1. CdF2(111) facet, ligand transfer F* + SiHCl(CH3)2 → Cl* + SiHF(CH3)2, which hands Cl to a top Cd atom (originally bonded to 7 F), 1.50 nm^2 surface supercell: RPBE//r2SCAN+rVV10 (remark: not checked against measurements) energy of the deepest well located, relative to the separated reactants -0.59 eV, E(separated products) − E(most strongly bound state found) -0.27 eV
2. HfF4(100) facet, ligand transfer F* + BF2Cl → Cl* + BF3, which hands Cl to a top Hf atom (originally bonded to 6 F), 1.52 nm^2 surface supercell: ωB97M-V//r2SCAN+rVV10 (remark: not checked against measurements) energy of the deepest well located, relative to the separated reactants -1.30 eV, E(separated products) − E(most strongly bound state found) 0.88 eV
3. InF3(01-12) facet, ligand transfer F* + HCl → Cl* + HF, which hands Cl to a top In atom (originally bonded to 6 F), 1.17 nm^2 surface supercell: ωB97M-V//r2SCAN+rVV10 (remark: not checked against measurements) energy of the deepest well located, relative to the separated reactants -1.35 eV, E(separated products) − E(most strongly bound state found) 1.02 eV
4. fluorinated β-Ga2O3(010) with 11.6×10¹⁴ F/cm², ligand transfer F* + Al(C2H5)3 → C2H5* + AlF(C2H5)2, which hands C2H5 to a top Ga atom (originally bonded to 3 F and 2 O), 1.37 nm^2 surface supercell: RPBE//r2SCAN+rVV10 (remark: not checked against measurements; the surface is metastable, as it has a lower form) energy of the deepest well located, relative to the separated reactants -2.21 eV, E(separated products) − E(most strongly bound state found) 0.70 eV
5. (11-20) facet of α-AlF3, ligand transfer F* + AlCl(CH3)2 → CH3* + AlFCl(CH3), which hands CH3 to a top Al atom (originally bonded to 5 F), 1.39 nm^2 surface supercell: rev-vdW-DF2//r2SCAN+rVV10 (remark: not checked against measurements) energy of the deepest well located, relative to the separated reactants -2.74 eV, E(separated products) − E(most strongly bound state found) 2.56 eV
6. fluorinated wurtzite ZnO(10-10), with 11.9 F per nm², ligand transfer F* + CH3COCl → Cl* + CH3COF, which hands Cl to a top Zn atom (originally bonded to 4 F and 1 O), 1.34 nm² cell: r2SCAN+rVV10 (remark: not checked against measurements; the surface is metastable, as it has a lower form) energy of the deepest well located, relative to the separated reactants -1.51 eV, E(separated products) − E(most strongly bound state found) 0.80 eV
7. a-SiO2 surface, F surface density 4.1 nm⁻², ligand transfer F* + Al(C2H5)3 → C2H5* + AlF(C2H5)2, which hands C2H5 to a top Si atom (originally bonded to 3 O and 1 F), 1.45 nm^2 surface supercell: rev-vdW-DF2//r2SCAN+rVV10 (remark: not checked against measurements; one patch of a glass that a learned potential made; the surface is metastable, as it has a lower form) energy of the deepest well located, relative to the separated reactants -1.70 eV, E(separated products) − E(most strongly bound state found) 0.85 eV
8. LaF3(0001), ligand transfer F* + BCl3 → Cl* + BFCl2, which hands Cl to a top La atom (originally bonded to 9 F; already with 1 Cl in place of as many F), 1.33 nm² cell: rev-vdW-DF2//r2SCAN+rVV10 (remark: not checked against measurements) energy of the deepest well located, relative to the separated reactants -1.65 eV
9. fivefold-coordinated site on GaF3(01-12), ligand transfer F* + SiCl2(CH3)2 → Cl* + SiFCl(CH3)2, which hands Cl to a top Ga atom (originally bonded to 5 F), 2.01 nm^2 surface supercell: RPBE//r2SCAN+rVV10 (remark: not checked against measurements) energy of the deepest well located, relative to the separated reactants -0.75 eV